Computed values

DFT-HSE06 predicts that a neutral carbon monovacancy (site 1 of 2) in C2N4NbTi5 (P3m1) (48-atom cell) (remark: doubtful: the cells may differ in a second way, such as a distortion that only some of them made, so their differences needn't come from the stated change) has a density of electronic states g(E) within roughly 0.4 eV on either side of the Fermi level of 0.280 states/eV per atom.

BEEF-vdW gives neutral antisite arsenic on the gallium sublattice in AlAsGaSb (P-4m2) (32-atom cell, from the pure elements) (remark: doubtful: it includes the strain energy of another functional's geometry) an energy of formation of 1.67 eV.

DFT-HSE06 predicts that Mo2TaTi2 (R-3m) has a theoretical bandgap of 0.00 eV.

DFT-HSE06 gives titanite-type CaGe2O5 (C2/c) a theoretical largest energy gap near the Fermi level of 4.567 eV and a theoretical E_gap (HOMO-LUMO) of 4.567 eV.

DFT-r2SCAN gives Ag4CaSb (F-43m) a density of electronic states g(E) within roughly 0.4 eV on either side of the Fermi level of 0.361 states/eV per atom.

OFR2 predicts that Bi substituting for Hf (next to 2 S, 1 Se and 3 Te) in Hf3S2SeTe3 (Cm) (1 in 9) (remark: doubtful: it includes the strain energy of another functional's geometry) has a ΔE_sub of 3.30 eV.

DFT-PBEsol gives BaCuIrNi (R3m) a density of electronic states g(E) within roughly 0.2 eV on either side of the Fermi level of 0.661 states/eV per atom, an average band velocity magnitude at EF of 2.584 10⁵ m/s, an arithmetic mean of the Voigt and Reuss shear moduli of 32.89 GPa, a Young's modulus (Voigt–Reuss–Hill average) of 87.88 GPa, a C11 of 224.3 GPa and a C12 of 92.85 GPa.

r²SCAN+rVV10 gives a titanium-on-tin substitution in CaLa2NSn (P2/m) (1 in 6) a density of electronic states g(E) within roughly 0.4 eV on either side of the Fermi level of 0.441 states/eV per atom, a spin polarisation in the vicinity of the Fermi level of -16.37 %, a total magnetic moment per cell of 5.546 Bohr magnetons and a largest local spin magnetic moment μ_spin of 2.673 Bohr magnetons.

DFT-PBEsol gives a neutral cesium monovacancy in C2CsPtRb (P3m1) (30-atom cell) a total magnetic moment per cell of 1 Bohr magnetons and a largest local spin magnetic moment μ_spin of 0.086 Bohr magnetons.

DFT-PBEsol gives a niobium-on-silicon substitution (site 2 of 4) in O2Si (P1) (12.5% Nb) an a of 5.088 Å, a cell parameter along the b axis of 7.005 Å, a c-axis lattice parameter of 7.182 Å, an average distance from the impurity site to the 4 nearest atoms of 1.911 Å and an atomic volume change ΔΩ/Ω0 of 2.956 %.

mBEEF predicts that a two-dimensional (2D) nanosheet of AsBiSe3 (R3m) (1 layer) has a theoretical lowest direct band-gap energy E_dir of 1.406 eV.

N12 gives Ag2Cu (P-3m1) a density of electronic states g(E) within roughly 0.4 eV on either side of the Fermi level of 0.273 states/eV per atom.

HSE03 predicts that the (110) surface of HfFeIrGa (F-43m) (6.5 Å film) has a total magnetic moment per atom of 0.53 μB per atom.

DFT-PBEsol gives an iron-on-platinum substitution in Cu3Au-type Pt3Ti (1 in 24) (remark: doubtful) a total magnetic moment per cell of 0.901 Bohr magnetons.

SevenNet-l3i5 (machine-learned potential) predicts that a neutral hydrogen interstitial defect in MgO7Zn6 (R3m) (42-atom cell, from the pure elements) has an energy of formation of 0.89 eV.

DFT-HSE06 gives Br2Cl2Cs2Mg (I4/mmm) a formation enthalpy of -2.00 eV atom⁻¹.